Simulation summary

[r2SCAN] hexagonal Ba4Pt2AuZn (space group P-6m2, #187): lattice constant a = 4.666 Å, lattice constant c = 16.76 Å, density = 6.314 g/cm³, mean distance to the nearest neighbour = 3.025 Å, shortest distance from Au to its first shell of neighbours = 2.694 Å, longest distance from Au to its first shell of neighbours = 2.694 Å